ZrCo4Pd (F-43m), neutral Zr-on-Pd antisite, 24-atom cell / PBEsol+DMFT / largest lasting moment of a d shell in the paramagnet: 0.537 μB / largest instantaneous moment of a d shell: 1.531 μB
monoclinic Co1 Ni3 Pt2 (#8) / PBEsol+DMFT / largest lasting moment of a d shell in the paramagnet: 1.627 μB / largest instantaneous moment of a d shell: 1.900 μB / mass enhancement of the quasiparticles: 3.264
rhombohedral La1 O3 Ti1 (#167) / PBEsol+DMFT / largest lasting moment of a d shell in the paramagnet: 0.399 μB / largest instantaneous moment of a d shell: 1.351 μB
Ti2Ir2Co2GaAl (P-4m2) / PBEsol+DMFT / largest lasting moment of a d shell in the paramagnet: 0.725 μB / largest instantaneous moment of a d shell: 1.544 μB
tetragonal Co2 Ge2 Pd1 Pt1 (#99) / PBEsol+DMFT / largest lasting moment of a d shell in the paramagnet: 0.472 μB / largest instantaneous moment of a d shell: 1.448 μB
tetragonal Cu1 O1 (#131), O-site Ge (Ge$_\text{O}$), 25% Ge doping / PBEsol+DMFT / largest lasting moment of a d shell in the paramagnet: 0.000 μB / largest instantaneous moment of a d shell: 0.392 μB
cubic Al1 Mn1 (#221) / PBEsol+DMFT / largest lasting moment of a d shell in the paramagnet: 2.469 μB / largest instantaneous moment of a d shell: 2.903 μB
In5 Ti2, slab model of the (100) surface, around 10 Å in thickness / PBEsol+DMFT / largest lasting moment of a d shell in the paramagnet: 0.732 μB / largest instantaneous moment of a d shell: 1.818 μB / mass enhancement of the quasiparticles: 1.437
C15b MgYNi$_{4}$, neutral vacant Mg site (Vac$_\text{Mg}$), 24-atom supercell / PBEsol+DMFT / largest lasting moment of a d shell in the paramagnet: 0.147 μB / largest instantaneous moment of a d shell: 1.008 μB
(100)-oriented monoclinic Co1 Ni1 Pd1 surface (#12), 5.3 Å slab / PBEsol+DMFT / largest lasting moment of a d shell in the paramagnet: 1.638 μB / largest instantaneous moment of a d shell: 1.881 μB
orthorhombic Nb1 Rh2 Ru4 Ta1 (#25) / PBEsol+DMFT / largest lasting moment of a d shell in the paramagnet: 0.179 μB / largest instantaneous moment of a d shell: 1.701 μB
cubic Mn1 O2 (#227) / PBEsol+DMFT (remark: not the ground state) / largest lasting moment of a d shell in the paramagnet: 2.935 μB / largest instantaneous moment of a d shell: 3.143 μB